Compound & Symmetry & Case & Functional & Remark & Result \\
\hline
gaseous HfCpH3 & - & name: (cyclopentadienyl)trihydridohafnium & binary-encounter-Bethe (BEB) theory on G0W0 levels//ωB97X-D3(BJ) & not checked against measurements & total electron-impact ionization cross section at 70 eV 17.7 Å²; total electron-impact ionization cross section at 100 eV 17.0 Å²; total electron-impact ionization cross section at 200 eV 13.2 Å²; total electron-impact ionization cross section at 500 eV 7.62 Å²; total electron-impact ionization cross section at 1000 eV 4.60 Å² \\
TiAlN2 & I41/amd & I trapped at a vacancy of Al, I next to 6 N and 1 Ti, one Ti atom moved from its own site to a site of Al, including the vacancy's formation, I taken from HI with release of H2, removed Al referred to the pure element & r2SCAN+rVV10 on rescaled r2SCAN geometries & not checked against measurements & heat of solution without zero-point correction 11.37 eV; E$_{sol}$ incl. r2SCAN ZPE 11.39 eV \\
perovskite (KTaO$_{3}$)_8 containing 4 substitutional Na at K positions & - & one quasi-random cell, stress-free, space group Pmm2 & r2SCAN+rVV10 & not checked against measurements; functionals give different space groups & greatest distance of any O atom from its ideal site 0.22 Å \\
Al(111) with no preadsorbed species & - & band of the symmetric Al-Si stretch of Si bonded to three Al and two C (mixed with the motion of the slab's own bonds; one mode per cell) at the reacting site after the step SiMe3* → SiMe2* + Me* (earlier: SiMe3(NMe2) dissociates at its bond to NMe2), in-plane cell area of 1.1 nm² & r2SCAN+rVV10 & such values missed their lab check in r2SCAN+rVV10; the product may have lower forms & harmonic wavenumber 300 cm-1; harmonic wavenumber with deuterium substituted for hydrogen 289 cm-1 \\
amorphous In-Ga oxide (In:Ga = 1:2) & - & In atom (bonded to 5 O and 1 H; to 6 O without the defect; 2.00 Å from the defect) at an O vacancy with one H 2.7 Å away (charge -1; as H on metal; the missing O was bonded to 1 In and 2 Ga; the metals nearest to the vacant site are Ga at 0.8 Å, In at 2.3 Å, Ga at 2.8 Å, Ga at 3.2 Å and Ga at 3.5 Å) & r2SCAN meta-GGA & not checked against measurements; a learned potential made the glass; metals trap two of the electrons, and in HSE06 such forms are almost never as stable as charge +1; without the cell's charged background, about 0.2 eV higher per unit of positive charge; with the core hole its sign may differ & initial-state In 1s core-level binding energy shift relative to the In average in the defect-free film -0.07 eV; change in the atom's initial-state In 1s binding energy on introducing the defect -0.08 eV \\
tungsten diselenide & - & recoiling W atom, 2H stacking, CN = 6 (Se), 150-atom cell, 0 K, cell parameters from r2SCAN+rVV10, launched in the [-0.32 1 -0.68 -0.47] direction, 16° off the nearest bond, miss distance 0.7 Å from the Se atom 2.4 Å in front & r2SCAN molecular dynamics & not checked against measurements; the damage lies in a narrow window, as a stronger kick left none; from the kinematics of one head-on collision with a free atom & lowest Xe ion impact energy that can deliver the threshold recoil for any residual damage 29.2 eV; threshold electron energy for any lasting knock-on damage 1130 keV \\
near-interfacial oxygen vacancy in the HfSiO$_{4}$/Si(001) system & - & 1.2 Å into amorphous HfSiO$_{4}$ from interface 2, the lower Si(001) face against HfSiO$_{4}$, site bonded to 1 Hf + 1 Si & HSE06 hybrid DFT & one site in one model; one charge is only metastable; this method missed its lab check; includes rebonding & unrelaxed charge transition level (+1 → 0, initial-state geometry) with respect to the valence band top of Si 0.78 eV; Franck-Condon relaxation energy in charge state 0 after the vertical transition from +1 1.10 eV; mass-weighted displacement ΔQ between charge states +1 and 0 8.3 amu^½ Å \\
the reaction NiCp(NO)(g) + 3/2 chd(g) → Ni(s) + 3/2 C6H6(g) + CpH(g) + 1/2 N2(g) + H2O(g) & - & chd: 1,3-cyclohexadiene & CCSD(T) with measured sublimation enthalpies & - & ΔH(298 K) of reaction -2.96 eV \\
gaseous CFBrI & - & name: bromofluoroiodomethyl radical & binary-encounter-Bethe (BEB) theory on Hartree-Fock orbitals with an ωB97M-V threshold & this method missed its lab check & maximum total EI cross section 11.0 Å² \\
gaseous BCl2(NC4H8) & - & name: dichloro(pyrrolidino)borane & binary-encounter-Bethe (BEB) theory on G0W0 levels//ωB97X-D3(BJ) & this method missed its lab check & maximum total EI cross section 21.3 Å² \\
amorphous InGaZnO4 with 6.9 OH per nm² & - & loss peak (mostly the O-H stretch of hydrogen-bonded OH bonded to Ga and In) in the infrared difference spectrum (after less before, reacting groups only, field normal to the surface, 20 cm-1 line width) of the step O-SiH3* + H2O → O-SiH2(OH)* + H2 (earlier: SiH3(NiPr2) binds at O-H and loses NiPr2 as HNiPr2), 1.2 nm² cell & r2SCAN+rVV10 & such values missed their lab check in r2SCAN+rVV10; one small patch, and a learned potential made the glass; the product may have lower forms & harmonic wavenumber 3379 cm-1 \\
Sb ad-cluster of 4 atoms on Ir(111) & - & most favorable adsorption geometry found, cluster unreacted with the surface & DFT (PBEsol) & the same calculation in r2SCAN+rVV10 missed its lab check & E$_{b}$/n relative to isolated adatoms (positive = attractive) -0.12 eV; dissociation energy for loss of one atom as an isolated adatom -0.25 eV; per-atom atomisation energy of the adsorbed cluster into gas-phase atoms, leaving the clean slab 4.85 eV; reaction energy for dissociation into adsorbed fragments of 2 and 2 atoms -0.35 eV \\
2H-WSe$_{2}$ (space group P63/mmc) with Re replacing 3.12% of the W atoms (5.0×10²⁰ cm⁻³) & - & layered bulk, q = 0 dopants in a periodic supercell, cell fixed at the host r2SCAN+rVV10 lattice, dopant site mm2, spin-orbit coupling not included & r2SCAN on r2SCAN+rVV10 geometries & not checked against measurements; another form is close in energy, and other methods may prefer it & net magnetisation per impurity atom 0.99 Bohr magnetons; μ(Re) 0.44 Bohr magnetons; magnetic moment on the ligands of Re 0.07 Bohr magnetons \\
product complex of the gas-phase ligand exchange VOCl3 + Al(N(CH3)2)3 → VO(N(CH3)2)Cl2 + Al(N(CH3)2)2Cl & - & spin multiplicity 1 & ωB97X-D3(BJ) & - & separation of the aluminum and chlorine atoms between which the reaction forms a bond 2.13 Å; Mayer bond order of the Al–Cl bond formed in the reaction 1.16 \\
(111) surface of CdF$_{2}$ & - & reaction Cd(NMe2)* + F* + HNMe2(g) → Cd(NMe2)2* + HF(g) at a top Cd atom (originally bonded to 7 F), surface area of 1.50 nm² per cell & rev-vdW-DF2//r2SCAN+rVV10 & not checked against measurements; a state may be metastable & reaction energy for uptake of the ligand 1.01 eV \\
bare (-111) surface of monoclinic HfO$_{2}$ & - & band of the antisymmetric C-H stretch of CH3 bonded to N (the highest in wavenumber of 3 such; 2 modes per cell) at the reacting site after the step SiMe2(NMe2)2 → SiMe2(NMe2)* + NMe2*, in-plane cell area of 1.3 nm² & r2SCAN+rVV10 & not checked against measurements; the product may have lower forms & I$_{IR}$ per cell (E ⊥ surface) 3.1 km/mol \\
free-standing (001) slab of monoclinic (P21/c) ZrO$_{2}$ with 6 cation layers & - & p(2×1), clean surfaces, 1 substitutional Sr at Zr sites with 1 O vacancy per 54 Å² cell, dopants in the surface cation layer & LDA on r2SCAN+rVV10 geometries & not checked against measurements & dopant solution energy (rocksalt SrO consumed, monoclinic ZrO$_{2}$ formed) -1.315 eV per Sr; change in vacuum-level discontinuity on dopant incorporation (surface near the dopants minus remote surface) -1.69 eV \\
indium zinc oxide (amorphous, 1 In per 2 Zn) & - & O atom (bonded to 1 In and 3 Zn; 3.26 Å from the defect) at interstitial H (charge -1; as H on metal; nearest metals Zn at 1.7 Å, In at 2.0 Å, Zn at 2.7 Å, In at 2.8 Å and Zn at 2.9 Å) & LAK on r2SCAN geometries & such values missed their lab check; a learned potential made the glass; usually not the lowest form at this charge; includes a lasting rearrangement of the glass & ¹⁷O QCC (C_Q) -2.45 MHz \\
GaN(10-10), with one NH2 on each top Ga and one H on each top N & - & Mo atom (bonded to 2 O and 2 Cl, and to 2 N of the surface) of intact adsorbed MoO2Cl2, coverage 1.01 per nm² & HSE06 ΔSCF on r2SCAN+rVV10 geometries & not checked against measurements; less sure, as electrons probably drifted into a level that the hole pulls down; less sure for a transition metal in a compound & binding-energy shift ΔE$_{B}$ of the Mo 3d5/2 level from that of Mo bound to 2 O and 2 Cl in gaseous MoO$_{2}$Cl$_{2}$ -3.33 eV \\
the aqueous cleavage of the Si-C bond of SiF3-CH=CH2 (a cluster model of a low-k film, as made or after a plasma) by F⁻ & - & 3 further explicit waters, etchant at 1 mol/L, associative path & r2SCAN-D4/SMD//B3LYP-D4 & this method missed its lab check; no saddle was found, so a constrained structure stands in for it; in ωB97M-V/SMD it lies below a neighboring minimum, so is no barrier from that side & ΔG$_{TS1}$ relative to the sum of the isolated reactants (Si–F bond making, T = 25 °C) 26.2 kJ/mol \\
bare, unpassivated (10-10) AlN & - & Si atom (in C6H16NSi; bonded to 2 H and N, and to N of the surface) of reacted SiH3(NiPr2) (split into C6H16NSi (on Al and N) and H (on Al)), adsorbed at a surface density of 1.08 × 10¹⁴ per cm² & HSE06 ΔSCF on r2SCAN+rVV10 geometries & its lab check passed, but had no case like this; other products may be lower & binding energy E$_{b}$ of the silicon 2p3/2 level with respect to the vacuum level of the surface without adsorbates (calibrated to one measured line) 106.49 eV \\
gaseous Pt(NH2)(acac) & - & name: (acetylacetonato)(amido)platinum & ωB97M-V//ωB97X-D3(BJ) & - & energy of the optimised cation relative to the vertically ionised molecule -0.48 eV; E(anion//anion) − E(anion//neutral) -0.72 eV \\
ferroelectric orthorhombic (Pca2_1) Hf$_{0.5}$Zr$_{0.5}$O$_{2}$(001) sandwiched between short-circuited Ta(001) electrodes & - & 8 cation layers thick, ordered alloy, bcc Ta strained to match the film, abrupt interfaces, single domain, polarization referenced to cubic fluorite & RPBE on r2SCAN+rVV10 geometries & not checked against measurements & out-of-plane E-field in the film (negative if depolarizing) -1.4 MV/cm \\
CO$_{2}$ on the (211) surface of rhodium precovered with 5.6 CO species per nm² & - & in-plane cell area 1.07 nm² & optB88-vdW//rev-vdW-DF2 & the same calculation in rev-vdW-DF2 missed its lab check on clean surfaces & adsorption energy ΔE$_{ads}$ (exothermic negative) -0.41 eV \\